Relaxed structures from a DFT study of atomic Br adsorbed on Si-terminated Mo3Si(110) precovered with 20.7 Si per nm²

They can include metastable forms and reference structures, such as a clean host or a free molecule. Learned potentials proposed many of the starting structures, and made any amorphous part.

A slab (Mo48Si52), relaxed in rev-vdW-DF2 with the first 32 atoms held:
100
Lattice="11.9807 0 0 -3.9936 11.2955 0 0 0 22.5" pbc="T T F"
Si 5.99 0 6
Si 9.984 1.412 6
Si 1.997 2.824 6
Si 5.99 4.236 6
Si -1.997 5.648 6
Si 1.997 7.06 6
Si 5.99 8.472 6
Si -1.997 9.884 6
Mo 0.499 0.706 6.865
Mo 3.494 0.706 6.865
Mo -0.499 3.53 6.865
Mo 8.486 3.53 6.865
Mo 4.493 6.354 6.865
Mo 7.488 6.354 6.865
Mo 0.499 9.178 6.865
Mo 3.494 9.178 6.865
Mo 7.987 0.706 7.729
Mo 5.99 2.118 7.729
Mo 3.994 3.53 7.729
Mo 1.997 4.942 7.729
Mo 0 6.354 7.729
Mo -1.997 7.766 7.729
Mo 7.987 9.178 7.729
Mo 5.99 10.589 7.729
Mo 1.498 2.118 8.594
Mo 10.483 2.118 8.594
Mo 6.489 4.942 8.594
Mo 9.485 4.942 8.594
Mo 2.496 7.766 8.594
Mo 5.491 7.766 8.594
Mo -1.498 10.589 8.594
Mo 1.498 10.589 8.594
Si 3.986 1.381 9.457
Si 7.987 2.83 9.468
Si -0.023 4.222 9.459
Si 4.003 5.665 9.453
Si 7.971 7.038 9.46
Si 0.007 8.485 9.465
Si 3.959 9.838 9.459
Si -3.986 11.288 9.452
Mo 9.44 0.648 10.254
Mo 6.525 0.736 10.301
Mo 5.459 3.488 10.295
Mo 2.547 3.593 10.284
Mo 1.451 6.3 10.299
Mo -1.461 6.422 10.322
Mo -2.521 9.115 10.3
Mo 6.517 9.207 10.282
Mo -0.024 2.088 11.144
Mo 1.996 0.698 11.15
Mo 9.945 3.508 11.208
Mo 7.958 4.944 11.171
Mo 5.938 6.328 11.218
Mo 3.954 7.71 11.209
Mo 1.948 9.134 11.217
Mo -0.014 10.538 11.238
Mo 4.397 10.455 12.045
Mo 4.484 2 12.11
Mo 0.413 4.824 12.14
Mo 7.564 2.199 12.227
Mo 8.387 7.683 12.153
Mo 7.535 10.669 12.176
Mo 3.511 4.94 12.305
Mo -0.504 7.783 12.397
Si 9.877 1.221 12.641
Si 2.069 2.863 12.6
Si 5.939 4.113 12.746
Si -1.978 5.698 12.677
Si 1.882 6.888 12.739
Si 6.016 8.637 12.709
Si -2.118 9.812 12.719
Si 6.151 0.11 12.753
Si 0.812 1.042 13.522
Si -0.656 3.133 13.543
Si 3.206 8.78 13.54
Si 3.352 0.374 13.561
Si 7.201 6.071 13.582
Si 4.761 6.775 13.64
Si 8.72 3.922 13.65
Si 0.827 9.581 13.669
Si 3.97 2.932 14.424
Si 1.742 4.702 14.4
Si -0.14 6.087 14.429
Si -2.412 7.638 14.436
Si 7.75 9.166 14.383
Si 6.172 1.974 14.473
Si 10.86 0.088 14.732
Si 8.599 1.618 14.701
Si 4.434 10.439 14.726
Si 6.459 4.448 15.234
Si -1.883 10.374 15.187
Si 1.76 2.459 15.257
Si 3.998 5.225 15.258
Si 2.207 7.215 15.298
Si 9.701 5.399 15.368
Si 5.662 8.349 15.36
Si -0.313 8.392 15.406
Si 2.044 10.956 15.358
Si 10.32 3.036 15.72
Si 0.623 0.603 16.456

A slab (Mo48Si52), relaxed in rev-vdW-DF2 with the first 32 atoms held:
100
Lattice="11.9807 0 0 -3.9936 11.2955 0 0 0 22.5" pbc="T T F"
Si 5.99 0 6
Si 9.984 1.412 6
Si 1.997 2.824 6
Si 5.99 4.236 6
Si -1.997 5.648 6
Si 1.997 7.06 6
Si 5.99 8.472 6
Si -1.997 9.884 6
Mo 0.499 0.706 6.865
Mo 3.494 0.706 6.865
Mo -0.499 3.53 6.865
Mo 8.486 3.53 6.865
Mo 4.493 6.354 6.865
Mo 7.488 6.354 6.865
Mo 0.499 9.178 6.865
Mo 3.494 9.178 6.865
Mo 7.987 0.706 7.729
Mo 5.99 2.118 7.729
Mo 3.994 3.53 7.729
Mo 1.997 4.942 7.729
Mo 0 6.354 7.729
Mo -1.997 7.766 7.729
Mo 7.987 9.178 7.729
Mo 5.99 10.589 7.729
Mo 1.498 2.118 8.594
Mo 10.483 2.118 8.594
Mo 6.489 4.942 8.594
Mo 9.485 4.942 8.594
Mo 2.496 7.766 8.594
Mo 5.491 7.766 8.594
Mo -1.498 10.589 8.594
Mo 1.498 10.589 8.594
Si 0.007 0.009 9.455
Si 3.971 1.379 9.46
Si 7.994 2.833 9.455
Si -0.023 4.203 9.459
Si 4 5.657 9.455
Si 7.964 7.027 9.459
Si 0.007 8.481 9.455
Si 3.971 9.851 9.46
Mo 9.447 0.652 10.295
Mo 6.527 0.758 10.293
Mo 5.453 3.475 10.295
Mo 2.533 3.582 10.293
Mo 1.459 6.3 10.295
Mo -1.46 6.406 10.293
Mo -2.534 9.123 10.295
Mo 6.527 9.23 10.293
Mo 1.954 0.66 11.195
Mo -0.03 2.063 11.196
Mo 9.942 3.484 11.195
Mo 7.957 4.887 11.195
Mo 5.948 6.308 11.195
Mo 3.963 7.711 11.196
Mo 1.954 9.132 11.195
Mo -0.03 10.535 11.195
Mo 4.416 2.008 12.099
Mo 0.423 4.832 12.099
Mo 8.41 7.656 12.099
Mo 4.416 10.48 12.099
Mo 7.494 2.125 12.298
Mo 3.501 4.949 12.296
Mo -0.493 7.773 12.298
Mo 7.494 10.597 12.296
Si 6.025 0.047 12.642
Si 2.031 2.872 12.644
Si -1.962 5.695 12.642
Si 6.024 8.52 12.643
Si 9.902 1.294 12.739
Si 5.909 4.117 12.739
Si 1.915 6.942 12.739
Si -2.079 9.765 12.739
Si 3.279 0.408 13.563
Si 0.768 1.091 13.612
Si -0.715 3.232 13.563
Si 8.755 3.916 13.611
Si 7.272 6.057 13.563
Si 4.761 6.74 13.612
Si 3.279 8.88 13.563
Si 0.768 9.563 13.612
Si 7.843 0.377 14.382
Si 5.735 1.874 14.383
Si 3.851 3.203 14.383
Si 1.744 4.701 14.382
Si -0.144 6.025 14.382
Si -2.252 7.522 14.383
Si 7.844 8.852 14.382
Si 5.738 10.349 14.383
Si 10.262 1.792 15.2
Si 6.269 4.614 15.199
Si 2.275 7.439 15.199
Si -1.719 10.261 15.199
Si 1.77 2.506 15.39
Si 7.846 2.608 15.391
Si 9.756 5.327 15.391
Si 3.855 5.434 15.395
Si 5.764 8.153 15.39
Si -0.141 8.255 15.391
Si 1.769 10.975 15.392
Si 7.848 11.083 15.395

A slab (BrMo48Si52), relaxed in rev-vdW-DF2 with the first 32 atoms held:
101
Lattice="11.9807 0 0 -3.9936 11.2955 0 0 0 25" pbc="T T F"
Si 5.99 0 6
Si 9.984 1.412 6
Si 1.997 2.824 6
Si 5.99 4.236 6
Si -1.997 5.648 6
Si 1.997 7.06 6
Si 5.99 8.472 6
Si -1.997 9.884 6
Mo 0.499 0.706 6.865
Mo 3.494 0.706 6.865
Mo -0.499 3.53 6.865
Mo 8.486 3.53 6.865
Mo 4.493 6.354 6.865
Mo 7.488 6.354 6.865
Mo 0.499 9.178 6.865
Mo 3.494 9.178 6.865
Mo 7.987 0.706 7.729
Mo 5.99 2.118 7.729
Mo 3.994 3.53 7.729
Mo 1.997 4.942 7.729
Mo 0 6.354 7.729
Mo -1.997 7.766 7.729
Mo 7.987 9.178 7.729
Mo 5.99 10.589 7.729
Mo 1.498 2.118 8.594
Mo 10.483 2.118 8.594
Mo 6.489 4.942 8.594
Mo 9.485 4.942 8.594
Mo 2.496 7.766 8.594
Mo 5.491 7.766 8.594
Mo -1.498 10.589 8.594
Mo 1.498 10.589 8.594
Si 0.002 8.475 9.448
Si 0.01 0.016 9.463
Si 3.973 1.386 9.458
Si 7.994 2.834 9.459
Si -0.019 4.201 9.46
Si 4.005 5.662 9.463
Si 7.961 7.03 9.46
Si 3.976 9.855 9.458
Mo 9.456 0.65 10.3
Mo 6.528 0.76 10.301
Mo 5.448 3.484 10.3
Mo 2.54 3.588 10.29
Mo 1.473 6.293 10.289
Mo -1.475 6.385 10.28
Mo -2.545 9.134 10.289
Mo 6.53 9.239 10.29
Mo 1.963 0.665 11.203
Mo -0.028 2.075 11.201
Mo 9.945 3.489 11.206
Mo 7.962 4.891 11.206
Mo 5.959 6.313 11.201
Mo 3.967 7.719 11.202
Mo 1.968 9.144 11.174
Mo -0.021 10.552 11.175
Mo 4.421 2.01 12.11
Mo 0.421 4.841 12.099
Mo 8.417 7.658 12.099
Mo 4.416 10.486 12.109
Mo -0.472 7.803 12.183
Mo 7.496 2.129 12.273
Mo 3.489 4.967 12.353
Mo 7.514 10.593 12.353
Si 2.04 2.883 12.622
Si 6.032 8.532 12.621
Si 6.01 0.027 12.666
Si 9.904 1.296 12.744
Si 5.908 4.122 12.744
Si -1.941 5.726 12.692
Si 1.896 6.968 12.727
Si -2.049 9.758 12.726
Si 3.294 0.401 13.584
Si 0.778 1.108 13.614
Si -0.718 3.242 13.583
Si 8.768 3.928 13.622
Si 7.29 6.051 13.583
Si 4.778 6.751 13.613
Si 3.274 8.887 13.583
Si 0.727 9.5 13.607
Si 7.869 0.421 14.387
Si 5.761 1.908 14.388
Si 3.822 3.176 14.396
Si 1.624 4.631 14.389
Si -0.039 6.288 14.368
Si -2.045 7.709 14.366
Si 7.818 8.721 14.388
Si 5.713 10.307 14.396
Si 10.257 1.75 15.214
Si 6.218 4.608 15.214
Si 2.189 7.463 15.207
Si -1.682 10.195 15.208
Si 3.74 5.427 15.324
Si 9.852 5.463 15.316
Si 1.771 10.974 15.35
Si 7.862 10.982 15.324
Si 1.757 2.454 15.436
Si 7.87 2.66 15.419
Si 5.723 8.12 15.437
Si -0.03 8.426 15.82
Br -0.319 8.016 18.047

A slab (BrMo48Si52), relaxed in rev-vdW-DF2 with the first 32 atoms held:
101
Lattice="11.9807 0 0 -3.9936 11.2955 0 0 0 25" pbc="T T F"
Si 5.99 0 6
Si 9.984 1.412 6
Si 1.997 2.824 6
Si 5.99 4.236 6
Si -1.997 5.648 6
Si 1.997 7.06 6
Si 5.99 8.472 6
Si -1.997 9.884 6
Mo 0.499 0.706 6.865
Mo 3.494 0.706 6.865
Mo -0.499 3.53 6.865
Mo 8.486 3.53 6.865
Mo 4.493 6.354 6.865
Mo 7.488 6.354 6.865
Mo 0.499 9.178 6.865
Mo 3.494 9.178 6.865
Mo 7.987 0.706 7.729
Mo 5.99 2.118 7.729
Mo 3.994 3.53 7.729
Mo 1.997 4.942 7.729
Mo 0 6.354 7.729
Mo -1.997 7.766 7.729
Mo 7.987 9.178 7.729
Mo 5.99 10.589 7.729
Mo 1.498 2.118 8.594
Mo 10.483 2.118 8.594
Mo 6.489 4.942 8.594
Mo 9.485 4.942 8.594
Mo 2.496 7.766 8.594
Mo 5.491 7.766 8.594
Mo -1.498 10.589 8.594
Mo 1.498 10.589 8.594
Si -0.003 8.467 9.425
Si 0.008 0.026 9.469
Si 3.978 1.399 9.454
Si 7.993 2.832 9.468
Si -0.022 4.198 9.467
Si 4.016 5.664 9.469
Si 7.959 7.027 9.467
Si 3.986 9.865 9.454
Mo 6.519 0.749 10.324
Mo 9.456 0.662 10.31
Mo 5.459 3.489 10.31
Mo 2.548 3.593 10.287
Mo 1.469 6.276 10.278
Mo -1.48 6.379 10.273
Mo -2.559 9.125 10.278
Mo 6.532 9.247 10.287
Mo 1.966 9.137 11.116
Mo -0.029 10.548 11.116
Mo 1.971 0.676 11.2
Mo -0.018 2.097 11.22
Mo 9.952 3.497 11.232
Mo 7.966 4.902 11.232
Mo 5.976 6.33 11.22
Mo 3.973 7.731 11.2
Mo 4.428 2.001 12.139
Mo -0.446 7.84 12.117
Mo 4.405 10.489 12.138
Mo 0.423 4.871 12.151
Mo 8.445 7.67 12.151
Mo 7.492 2.124 12.28
Mo 3.521 4.986 12.335
Mo 7.521 10.629 12.334
Si 2.061 2.907 12.607
Si 6.048 8.56 12.606
Si 9.906 1.305 12.748
Si 5.915 4.126 12.749
Si -1.921 5.755 12.71
Si 1.915 6.992 12.68
Si -2.034 9.784 12.679
Si 1.985 11.277 12.685
Si 3.219 0.436 13.575
Si 0.747 1.151 13.617
Si 8.771 3.934 13.628
Si 4.828 6.737 13.618
Si 3.33 8.831 13.575
Si 0.711 9.478 13.584
Si -0.758 3.244 13.652
Si 7.304 6.014 13.653
Si 0.035 6.382 14.343
Si -1.982 7.808 14.342
Si 7.913 0.442 14.381
Si 5.766 1.958 14.384
Si 3.821 3.232 14.396
Si 1.546 4.526 14.44
Si 7.745 8.612 14.441
Si 5.767 10.327 14.395
Si 2.071 7.56 15.211
Si -1.55 10.12 15.211
Si 10.226 1.597 15.274
Si 6.085 4.525 15.275
Si 3.606 5.515 15.288
Si 9.911 5.544 15.314
Si 7.992 10.885 15.287
Si 7.904 2.704 15.437
Si 1.821 2.361 15.474
Si 5.611 8.154 15.476
Si 6.048 0.075 15.802
Si 0.689 9.445 16.044
Br 6.574 0.805 17.916

A slab (BrMo48Si52), relaxed in rev-vdW-DF2 with the first 32 atoms held:
101
Lattice="11.9807 0 0 -3.9936 11.2955 0 0 0 25" pbc="T T F"
Si 5.99 0 6
Si 9.984 1.412 6
Si 1.997 2.824 6
Si 5.99 4.236 6
Si -1.997 5.648 6
Si 1.997 7.06 6
Si 5.99 8.472 6
Si -1.997 9.884 6
Mo 0.499 0.706 6.865
Mo 3.494 0.706 6.865
Mo -0.499 3.53 6.865
Mo 8.486 3.53 6.865
Mo 4.493 6.354 6.865
Mo 7.488 6.354 6.865
Mo 0.499 9.178 6.865
Mo 3.494 9.178 6.865
Mo 7.987 0.706 7.729
Mo 5.99 2.118 7.729
Mo 3.994 3.53 7.729
Mo 1.997 4.942 7.729
Mo 0 6.354 7.729
Mo -1.997 7.766 7.729
Mo 7.987 9.178 7.729
Mo 5.99 10.589 7.729
Mo 1.498 2.118 8.594
Mo 10.483 2.118 8.594
Mo 6.489 4.942 8.594
Mo 9.485 4.942 8.594
Mo 2.496 7.766 8.594
Mo 5.491 7.766 8.594
Mo -1.498 10.589 8.594
Mo 1.498 10.589 8.594
Si 7.985 2.83 9.442
Si 3.973 9.859 9.449
Si 0.023 0.012 9.465
Si 3.966 1.373 9.477
Si -0.018 4.212 9.459
Si 4.004 5.666 9.46
Si 7.976 7.036 9.463
Si -0.001 8.479 9.459
Mo 9.452 0.639 10.274
Mo 6.503 0.745 10.275
Mo 5.428 3.48 10.283
Mo 2.541 3.591 10.274
Mo 1.464 6.302 10.304
Mo -1.454 6.4 10.334
Mo -2.523 9.123 10.318
Mo 6.543 9.241 10.279
Mo 1.977 0.669 11.221
Mo -0.028 2.069 11.192
Mo 9.95 3.499 11.153
Mo 7.966 4.91 11.162
Mo 5.955 6.326 11.205
Mo 3.977 7.758 11.161
Mo 1.964 9.147 11.186
Mo -0.021 10.527 11.247
Mo 7.53 2.189 12.134
Mo 0.428 4.816 12.133
Mo 8.416 7.655 12.145
Mo 4.394 10.514 12.129
Mo 4.444 2.019 12.175
Mo 3.512 5.002 12.343
Mo 7.506 10.619 12.324
Mo -0.473 7.743 12.367
Si 2.074 2.886 12.58
Si 6.031 8.555 12.585
Si 6.046 0.094 12.712
Si 9.893 1.317 12.676
Si 5.921 4.133 12.685
Si 9.974 5.631 12.723
Si 1.95 6.957 12.698
Si -2.086 9.763 12.757
Si 3.331 0.319 13.636
Si 0.817 1.08 13.595
Si -0.691 3.169 13.564
Si 7.198 6.07 13.575
Si 4.683 6.832 13.603
Si 8.669 3.794 13.675
Si 3.225 8.869 13.656
Si 0.845 9.537 13.694
Si 7.995 0.717 14.339
Si 1.745 4.579 14.35
Si 6.011 2.182 14.358
Si 0.023 6.155 14.39
Si 7.753 8.793 14.407
Si 5.496 10.162 14.421
Si 3.71 2.821 14.521
Si -2.17 7.713 14.468
Si 10.033 1.885 15.211
Si 6.472 4.476 15.246
Si 3.997 5.144 15.16
Si 9.913 5.469 15.228
Si 7.604 11.088 15.235
Si -1.868 10.233 15.271
Si 1.917 11.2 15.347
Si 1.537 2.47 15.5
Si 5.712 8.011 15.495
Si -0.039 8.379 15.551
Si 2.102 6.705 15.81
Si 8.658 3.728 16.283
Br 1.378 5.781 17.82

A slab (BrMo48Si52), relaxed in rev-vdW-DF2 with the first 32 atoms held:
101
Lattice="11.9807 0 0 -3.9936 11.2955 0 0 0 25" pbc="T T F"
Si 5.99 0 6
Si 9.984 1.412 6
Si 1.997 2.824 6
Si 5.99 4.236 6
Si -1.997 5.648 6
Si 1.997 7.06 6
Si 5.99 8.472 6
Si -1.997 9.884 6
Mo 0.499 0.706 6.865
Mo 3.494 0.706 6.865
Mo -0.499 3.53 6.865
Mo 8.486 3.53 6.865
Mo 4.493 6.354 6.865
Mo 7.488 6.354 6.865
Mo 0.499 9.178 6.865
Mo 3.494 9.178 6.865
Mo 7.987 0.706 7.729
Mo 5.99 2.118 7.729
Mo 3.994 3.53 7.729
Mo 1.997 4.942 7.729
Mo 0 6.354 7.729
Mo -1.997 7.766 7.729
Mo 7.987 9.178 7.729
Mo 5.99 10.589 7.729
Mo 1.498 2.118 8.594
Mo 10.483 2.118 8.594
Mo 6.489 4.942 8.594
Mo 9.485 4.942 8.594
Mo 2.496 7.766 8.594
Mo 5.491 7.766 8.594
Mo -1.498 10.589 8.594
Mo 1.498 10.589 8.594
Si 0.005 8.478 9.438
Si 0.009 0.023 9.465
Si 3.978 1.394 9.455
Si 7.997 2.838 9.46
Si -0.023 4.199 9.467
Si 4.012 5.664 9.465
Si 7.96 7.025 9.467
Si 3.982 9.863 9.455
Mo 9.458 0.653 10.308
Mo 6.533 0.767 10.301
Mo 5.45 3.487 10.308
Mo 2.539 3.596 10.285
Mo 1.472 6.282 10.279
Mo -1.48 6.379 10.274
Mo -2.555 9.13 10.279
Mo 6.538 9.241 10.285
Mo 1.97 0.673 11.198
Mo -0.02 2.089 11.212
Mo 9.943 3.488 11.23
Mo 7.962 4.889 11.23
Mo 5.97 6.324 11.212
Mo 3.972 7.729 11.198
Mo 1.982 9.154 11.162
Mo -0.016 10.567 11.161
Mo 4.422 2.015 12.137
Mo 8.438 7.659 12.149
Mo -0.466 7.813 12.108
Mo 4.42 10.488 12.137
Mo 0.415 4.86 12.15
Mo 7.494 2.126 12.299
Mo 3.507 4.981 12.341
Mo 7.521 10.615 12.34
Si 2.051 2.899 12.601
Si 6.044 8.548 12.6
Si 6.013 0.031 12.66
Si 9.915 1.296 12.743
Si 5.904 4.132 12.743
Si -1.941 5.727 12.712
Si 1.901 6.976 12.679
Si -2.043 9.766 12.679
Si 0.705 9.469 13.535
Si 3.256 0.406 13.598
Si 0.777 1.12 13.608
Si -0.752 3.23 13.622
Si 7.289 6.017 13.621
Si 4.789 6.755 13.608
Si 3.289 8.854 13.599
Si 8.762 3.921 13.668
Si 0.007 6.346 14.339
Si -2.006 7.769 14.339
Si 7.999 0.53 14.426
Si 5.819 2.063 14.425
Si 3.793 3.194 14.397
Si 1.547 4.523 14.429
Si 7.744 8.614 14.428
Si 5.741 10.285 14.397
Si 2.005 7.544 15.215
Si -1.544 10.054 15.214
Si 1.867 11.103 15.174
Si 10.294 1.663 15.266
Si 6.121 4.611 15.263
Si 3.609 5.494 15.278
Si 9.906 5.537 15.334
Si 7.968 10.883 15.277
Si 1.785 2.365 15.477
Si 5.631 8.117 15.477
Si 7.939 2.761 15.567
Si 0.626 9.357 16.182
Br 0.476 9.144 18.449

A slab (BrMo48Si52), relaxed in rev-vdW-DF2 with the first 32 atoms held:
101
Lattice="11.9807 0 0 -3.9936 11.2955 0 0 0 25" pbc="T T F"
Si 5.99 0 6
Si 9.984 1.412 6
Si 1.997 2.824 6
Si 5.99 4.236 6
Si -1.997 5.648 6
Si 1.997 7.06 6
Si 5.99 8.472 6
Si -1.997 9.884 6
Mo 0.499 0.706 6.865
Mo 3.494 0.706 6.865
Mo -0.499 3.53 6.865
Mo 8.486 3.53 6.865
Mo 4.493 6.354 6.865
Mo 7.488 6.354 6.865
Mo 0.499 9.178 6.865
Mo 3.494 9.178 6.865
Mo 7.987 0.706 7.729
Mo 5.99 2.118 7.729
Mo 3.994 3.53 7.729
Mo 1.997 4.942 7.729
Mo 0 6.354 7.729
Mo -1.997 7.766 7.729
Mo 7.987 9.178 7.729
Mo 5.99 10.589 7.729
Mo 1.498 2.118 8.594
Mo 10.483 2.118 8.594
Mo 6.489 4.942 8.594
Mo 9.485 4.942 8.594
Mo 2.496 7.766 8.594
Mo 5.491 7.766 8.594
Mo -1.498 10.589 8.594
Mo 1.498 10.589 8.594
Si 0.011 0.012 9.453
Si 3.974 1.379 9.466
Si 7.988 2.83 9.452
Si -0.02 4.205 9.451
Si 4.009 5.659 9.46
Si 7.959 7.031 9.466
Si 0.005 8.49 9.456
Si 3.97 9.848 9.46
Mo 9.446 0.64 10.285
Mo 6.524 0.753 10.295
Mo 5.461 3.472 10.301
Mo 2.544 3.586 10.291
Mo 1.463 6.302 10.281
Mo -1.466 6.42 10.289
Mo -2.549 9.132 10.303
Mo 6.537 9.235 10.278
Mo 1.967 0.663 11.2
Mo -0.026 2.058 11.181
Mo 9.941 3.485 11.165
Mo 7.964 4.901 11.195
Mo 5.948 6.296 11.232
Mo 3.954 7.703 11.196
Mo 1.953 9.127 11.197
Mo -0.024 10.534 11.216
Mo 4.426 2.012 12.129
Mo 0.431 4.838 12.084
Mo 8.41 7.661 12.142
Mo 4.385 10.456 12.079
Mo 7.534 2.131 12.292
Mo 3.518 4.958 12.307
Mo -0.496 7.785 12.29
Mo 7.484 10.645 12.346
Si 2.023 2.89 12.624
Si -1.939 5.685 12.616
Si 6.041 8.553 12.568
Si 6.032 0.063 12.658
Si 9.889 1.289 12.684
Si 5.921 4.107 12.747
Si 1.91 6.946 12.726
Si -2.077 9.768 12.737
Si -0.739 3.214 13.481
Si 3.322 0.372 13.592
Si 0.839 1.083 13.607
Si 8.705 3.97 13.58
Si 7.241 6.06 13.636
Si 3.254 8.855 13.609
Si 0.788 9.565 13.635
Si 4.764 6.779 13.652
Si -0.108 6.066 14.347
Si 7.829 0.354 14.391
Si 5.836 1.967 14.403
Si 3.838 3.162 14.392
Si 1.786 4.743 14.35
Si -2.302 7.42 14.409
Si 8.04 9.055 14.437
Si 5.733 10.393 14.393
Si 2.152 7.335 15.224
Si 5.966 8.192 15.195
Si 6.351 4.395 15.252
Si -1.844 10.381 15.277
Si 11.648 0.089 15.414
Si 8.197 2.502 15.36
Si 1.688 2.565 15.396
Si 9.862 5.207 15.397
Si 3.928 5.369 15.393
Si -0.264 8.32 15.361
Si 1.747 11.043 15.404
Si 10.908 2.634 15.73
Br 5.547 7.802 17.396

A slab (Mo48Si52), relaxed in rev-vdW-DF2 with the first 32 atoms held:
100
Lattice="11.9807 0 0 -3.9936 11.2955 0 0 0 25" pbc="T T F"
Si 5.99 0 6
Si 9.984 1.412 6
Si 1.997 2.824 6
Si 5.99 4.236 6
Si -1.997 5.648 6
Si 1.997 7.06 6
Si 5.99 8.472 6
Si -1.997 9.884 6
Mo 0.499 0.706 6.865
Mo 3.494 0.706 6.865
Mo -0.499 3.53 6.865
Mo 8.486 3.53 6.865
Mo 4.493 6.354 6.865
Mo 7.488 6.354 6.865
Mo 0.499 9.178 6.865
Mo 3.494 9.178 6.865
Mo 7.987 0.706 7.729
Mo 5.99 2.118 7.729
Mo 3.994 3.53 7.729
Mo 1.997 4.942 7.729
Mo 0 6.354 7.729
Mo -1.997 7.766 7.729
Mo 7.987 9.178 7.729
Mo 5.99 10.589 7.729
Mo 1.498 2.118 8.594
Mo 10.483 2.118 8.594
Mo 6.489 4.942 8.594
Mo 9.485 4.942 8.594
Mo 2.496 7.766 8.594
Mo 5.491 7.766 8.594
Mo -1.498 10.589 8.594
Mo 1.498 10.589 8.594
Si 0.001 8.472 9.417
Si 0.011 0.029 9.476
Si 3.975 1.411 9.456
Si 7.998 2.839 9.468
Si -0.01 4.196 9.467
Si 4.018 5.667 9.476
Si 7.953 7.037 9.467
Si 3.999 9.866 9.456
Mo 9.468 0.659 10.316
Mo 6.526 0.757 10.288
Mo 5.452 3.498 10.316
Mo 2.555 3.594 10.303
Mo 1.472 6.278 10.28
Mo -1.48 6.379 10.256
Mo -2.559 9.128 10.279
Mo 6.53 9.255 10.303
Mo 1.983 9.141 11.104
Mo -0.03 10.564 11.104
Mo 1.97 0.678 11.217
Mo -0.013 2.103 11.238
Mo 9.97 3.507 11.218
Mo 7.97 4.921 11.218
Mo 5.981 6.337 11.238
Mo 3.976 7.731 11.217
Mo -0.457 7.825 12.069
Mo 4.449 1.983 12.163
Mo 7.517 2.159 12.183
Mo 0.432 4.873 12.16
Mo 8.444 7.68 12.16
Mo 4.38 10.503 12.163
Mo 3.53 4.988 12.346
Mo 7.52 10.638 12.346
Si 6 0.013 12.607
Si 2.089 2.895 12.645
Si 6.026 8.583 12.644
Si -1.921 5.756 12.691
Si 1.911 7.008 12.685
Si -2.017 9.784 12.684
Si 9.877 1.319 12.765
Si 5.939 4.104 12.764
Si 0.707 9.47 13.429
Si 3.163 0.482 13.628
Si 8.775 3.937 13.58
Si 3.396 8.79 13.63
Si 0.715 1.172 13.662
Si -0.755 3.249 13.673
Si 7.309 6.019 13.674
Si 4.862 6.711 13.661
Si 0.014 6.366 14.327
Si -1.991 7.783 14.327
Si 7.737 0.257 14.424
Si 5.653 1.734 14.423
Si 3.941 3.341 14.426
Si 1.624 4.56 14.425
Si 7.751 8.7 14.425
Si 5.831 10.478 14.425
Si 7.821 2.586 15.226
Si 1.98 7.582 15.213
Si -1.498 10.041 15.211
Si 10.135 1.632 15.305
Si 6.149 4.448 15.304
Si 9.896 5.524 15.299
Si 3.575 5.635 15.391
Si 8.115 10.896 15.394
Si 1.921 2.386 15.452
Si 5.601 8.254 15.45
Si 0.859 9.687 15.759
Si 6.226 0.336 16.298
